DFT results

Compound	Space group	Case	Theory	Remark	Result
Ga2GeO5	Cmcm	Al on Ge's site	r²SCAN with HSE06 band edges	further charges may be stable	acceptor ionization energy (−/0) 1.38 eV; trap depth Ec − Et (−/0) 3.17 eV
β-magnesium silicide	-	C atom occupying a Si lattice site (C_Si), Δμ at the growth limit of lowest defect ΔHf	r²SCAN with HSE06 band edges	-	formation energy in the 0 charge state with the Fermi level at the valence band maximum 1.66 eV